Simulation summary

| Formula | Space group | System | Functional | Remark | Result |
|---|---|---|---|---|---|
| amorphous WO$_3$ with an OH density of 4.1 nm⁻², as a model of native W oxide | - | reaction Ru(EtCp)2 → C14H17Ru* + H* (by C-H scission; Ru(EtCp)2 = bis(ethylcyclopentadienyl)ruthenium), lateral cell area: 1.46 nm² | HSE06-D3(BJ)//r2SCAN+rVV10 | r2SCAN+rVV10 missed its lab check on barriers; a higher saddle may lie on the way; an unconfirmed saddle; one patch of a glass that a learned potential made | activation barrier (from the adsorbed state) 1.76 eV |
| pristine a-InGaZnO$_4$ after adsorption of 12.0 H/nm² | - | lateral cell area of 1.16 nm² | r2SCAN+rVV10 | a rebuilt layer, which a real surface needn't reach; one patch of a glass that a learned potential made | shift of the vacuum level from the unmodified surface (against the potential deep in the slab) -0.81 eV |
| the gas-phase dissociative ionization e⁻ + TiCl3(NH2) → TiCl2(NH2) + Cl⁺ + 2 e⁻ | - | - | ωB97M-V//ωB97X-D3(BJ) | not checked against measurements | thermochemical threshold energy at 0 K 16.78 eV |
| gas-phase reaction GeMe3(tBu) → GeHMe3 + Me2C=CH2 | - | - | PBE0-D3(BJ) | - | magnitude of the transition state's imaginary frequency 848 cm-1; C-H distance in the transition state (breaking bond) 1.733 Å; Ge-C distance in the transition state (breaking bond) 2.416 Å; Ge-H distance in the transition state (forming bond) 1.778 Å |
| the gas-phase dissociative ionization e⁻ + GaCl(NMe2)2 → GaCl(NMe2)⁺ + NMe2 + 2 e⁻ | - | - | PBE0-D3(BJ)//ωB97X-D3(BJ) | not checked against measurements | thermochemical threshold energy at 0 K 10.19 eV |
| SiN(CH$_3$)$_2$ adsorbate on Mo(110) | - | - | rev-vdW-DF2 | - | shortest bond from adsorbate Si to surface Mo 2.46 Å; C-N bond length within the adsorbate 1.45 Å; N-Si bond length within the adsorbate 1.72 Å |
| gas-phase dissociative electron attachment e⁻ + NbEtCl4 → NbCl4 + C2H5⁻ | - | - | r2SCAN-D4//ωB97X-D3(BJ) | not checked against measurements | thermochemical threshold energy at 0 K 1.95 eV |
| RP Ba$_3$Hf$_2$O$_7$ | - | (001) film at +2% biaxial strain, space group Cmcm, the ideal Ruddlesden-Popper cell's axes a ≤ b, single domain at 0 K and fixed strain | LDA | not checked against measurements; functionals give different space groups | lowest principal static permittivity 19.8; middle principal static permittivity 55.2; highest principal static permittivity 79.5 |
| an O vacancy near the interface of monoclinic HfO2(001) on amorphous SiO2 | - | 2.2 Å into the amorphous SiO2 from interface 1, total charge 0, reaction: Si-Si + H2O → Si-OH + H-Si | HISS | one path at one site in one model; an end point may not be fully relaxed; not checked against measurements | reaction energy (final less initial state) -1.11 eV |
| In-Ga-Zn oxide (amorphous, 1:3:6 metal atomic ratio) | - | O atom (neighbours Zn at 1.82 Å (which has 4 O), Zn at 1.89 Å (4 O), Zn at 1.91 Å (4 O); 2.63 Å from the defect) at an O vacancy (charge +2; the missing O was bonded to 1 Ga and 2 Zn; nearest metals Zn at 1.9 Å, Ga at 2.4 Å, Zn at 2.5 Å, Ga at 2.8 Å and Zn at 3.6 Å) | LAK with a full core hole on r2SCAN geometries | such values missed their lab check; a learned potential made the glass | shift of the onset of the O K-edge absorption (relative to the same atom without the defect) -1.20 eV; shift of the centroid of the O K-edge absorption (relative to the same atom without the defect) 0.18 eV |
| the gas-phase oxidative addition Pt(acac)2 + Si2H6 → Pt(SiH3)2(acac)2 | - | acac: acetylacetonate | ωB97X-D3(BJ) | - | reaction entropy at 298 K and 1 bar -150.3 J/(mol K); zero-point contribution to the reaction enthalpy 4.5 kJ/mol |
| In-Ga-Zn oxide (amorphous, 4:1:1 metal atomic ratio) | - | O atom (neighbours In at 2.06 Å (which has 6 O), In at 2.07 Å (5 O), In at 2.18 Å (6 O)), quenched sample no. 1, free of defects, convolved with a 1 eV broadening function, energies calibrated on the observed peak of ZnO | r2SCAN with a full core hole | not checked against measurements; a learned potential made the glass | peak cross-section of the O K-edge absorption (1st of 3 peaks) 1.00 Mb; peak cross-section of the O K-edge absorption (2nd of 3 peaks) 0.71 Mb; peak cross-section of the O K-edge absorption (3rd of 3 peaks) 0.53 Mb |
| polar dissociation of an isolated WCl$_4$(NH$_2$) molecule to WCl$_4$⁺ and NH$_2$⁻ by electron impact | - | - | B2GP-PLYP-D3(BJ)//ωB97X-D3(BJ) | not checked against measurements | thermochemical threshold energy at 0 K 10.56 eV |
| initially pristine wurtzite-phase ZnO (10-10) after 1 O → 2 Cl exchange at 4.5 O per nm² | - | reaction O(surface) + 2 HCl(g) → 2 Cl(surface) + H2O(g), lateral cell area of 1.34 nm² | r2SCAN+rVV10 | not checked against measurements; a rebuilt layer, which a real surface needn't reach | mean reaction energy (from zero up to this coverage) -2.38 eV; mean reaction energy (from 3.0 per nm² up to this coverage) -1.96 eV |
| bare alpha-Al$_2$O$_3$ (0001) | - | surface Al atom (bonded to 3 O, and to Cl of the adsorbate; 0.4 Å above the adsorbate-free surface's top heavy atom; one of 3 alike) beside intact adsorbed AlCl3, adsorbate coverage of 0.73 per nm² | r2SCAN ΔSCF on r2SCAN+rVV10 geometries | its lab check passed, but had no case like this; its calibration, in a metal, may not carry over | core-level Al 2p3/2 binding energy (from the vacuum level of the adsorbate-free surface, calibrated to one measured line) 79.13 eV |
| gas-phase dissociation GeH3(SMe) → GeH3 + SMe | - | - | CCSD(T)//ωB97X-D3(BJ) | not checked against measurements | bond dissociation energy at 0 K 3.15 eV |
| a-HfO$_2$ slab with 6.7 surface OH per nm² | - | reaction C2H3O2* + H2 → AcOH + H* at a full inhibitor layer of acetic acid (bound by AcOH + OH* → C2H3O2* + H2O; 6.7 per nm²), 1.19 nm² supercell, gas pressure 10 Pa | transition-state theory on ωB97M-V//r2SCAN+rVV10 | r2SCAN+rVV10 missed its lab check on layers' densities and losses; one patch of a glass that a learned potential made; with estimated vibrations | Arrhenius activation energy of desorption of the gaseous product (250 °C) 0.62 eV; log10 of the rate constant of desorption of the gaseous product in s⁻¹ (250 °C) 10.9 |
| surface dissociation step CH$_3$CH* + * → CH$_2$CH* + H* on Al/Sc-terminated Al$_3$Sc(111) | - | - | optB88-vdW//rev-vdW-DF2 | the same calculation in rev-vdW-DF2 missed its lab check | activation barrier from the adsorbed reactant 1.11 eV |
| thermal (plasma-free) ALD of Co on Co(0001), CoCl$_2$ + H$_2$O chemistry | - | doses: 10 Pa for 2 s then 100 Pa for 10 s, with 5 s purges | a mean-field microkinetic model on r2SCAN+rVV10//rev-vdW-DF2 (worse than guessing on published processes) | this model missed its lab check; growth may be false or begin too cold, as the functionals may put it too far downhill; no growth of Co, with solid CoCl2 favoured; that may be false, as this functional puts deposition too far uphill | net Co growth per cycle (100 °C) 0.00 atoms/nm²; net Co growth per cycle (200 °C) 0.00 atoms/nm² |
| O vacancy in amorphous In–Ga–O with a cation ratio In:Ga of 1:1 | - | simulation cell of 180 atoms, sample ID 6 | r²SCAN | a learned potential made the glass; not checked against measurements; the RPA puts such levels lower in energy | transition level below conduction band (+2/0, between each charge's most stable site) -0.45 eV |
| the gas-phase dissociation Si(vinyl)F → Si(vinyl) + F | - | - | ωB97M-V//ωB97X-D3(BJ) | not checked against measurements | bond dissociation energy at 0 K 6.34 eV |
| amorphous In2O3 | - | O atom (bonded to 4 In; 3.28 Å from the defect) at an O vacancy holding one H (charge -1; as H on metal; the missing O was bonded to 3 In; nearest metals In at 1.4 Å, In at 1.9 Å, In at 2.3 Å, In at 3.1 Å and In at 3.8 Å) | r²SCAN | such values missed their lab check; a learned potential made the glass; metals trap two of the electrons, and in HSE06 such forms are almost never as stable as charge +1 | quadrupole coupling C_Q of ¹⁷O 3.87 MHz; field-gradient asymmetry η 0.66 |
| BaCu2Ga | R-3m | r2SCAN structure | LAK | - | mean Fermi velocity 8.00 ×10⁵ m/s |
| CH$_3$NH$_2$* dissociation to CH$_2$NH$_2$* and H* on C54-phase TiSi$_2$(131) with mixed Si/Ti termination (indexed with a < b < c) | - | - | rev-vdW-DF2 | this method missed its lab check | activation barrier from the adsorbed reactant 0.96 eV; energy of the transition state relative to the gas-phase reactant -0.67 eV |
| elementary step CH$_3$C(CH$_2$)NC(CH$_3$)N* + * → CH$_3$C(CH$_2$)N* + CH$_3$CN* on Cu(111) | - | - | rev-vdW-DF2 | not checked against measurements | reaction energy (each species adsorbed separately) 0.71 eV |
| polar Pca2₁ Hf$_{0.5}$Zr$_{0.5}$O$_2$ containing Pb on 9.38% of cation sites together with compensating O-site vacancies on 4.69% of O sites | - | zero pressure, one Zr$_{15}$Hf$_{14}$Pb$_3$O$_{61}$ SQS | PBEsol | not checked against measurements | lattice constant a 5.291 Å; lattice constant b 5.032 Å; lattice constant c 5.124 Å |
| gas-phase ion-pair formation e⁻ + InMe(OMe)2 → In(OMe)2⁻ + CH3⁺ + e⁻ | - | - | PBE0-D3(BJ)//ωB97X-D3(BJ) | not checked against measurements | thermochemical threshold energy at 0 K 10.02 eV |
| the gas-phase dissociative ionization e⁻ + GaI2 → GaI + I⁺ + 2 e⁻ | - | - | B2GP-PLYP-D3(BJ)//ωB97X-D3(BJ) | not checked against measurements | thermochemical threshold energy at 0 K 11.37 eV |
| gas-phase dissociative electron attachment e⁻ + SeCl(OiPr) → Se(OiPr) + Cl⁻ | - | - | B2GP-PLYP-D3(BJ)//ωB97X-D3(BJ) | not checked against measurements | thermochemical threshold energy at 0 K -0.96 eV |
| alpha-As2Te3 | C2/m | interstitial Cu | r2SCAN+rVV10 | this charge state isn't settled | distance from the Cu atom to its nearest neighbour, As (charge +1) 2.32 Å |
| VI$_2$⁺ formation from gas-phase VI$_3$ (e⁻ + VI$_3$ → VI$_2$⁺ + I + 2e⁻) | - | - | r2SCAN-D4//ωB97X-D3(BJ) | not checked against measurements; includes a large, rough spin-orbit shift | thermochemical threshold energy at 0 K 10.60 eV |
| Sr:ZrO$_2$ in the antipolar Pbca phase, 3.12 cation% Sr, with compensating V_O on 1.56% of O sites | - | in-plane lattice fixed to the polar phase's (111) plane at +3% biaxial strain, most stable orientation of this phase, one Zr$_{31}$SrO$_{63}$ special quasirandom structure | PBEsol | not checked against measurements | energy relative to the polar Pca21 film 5.2 meV per formula unit |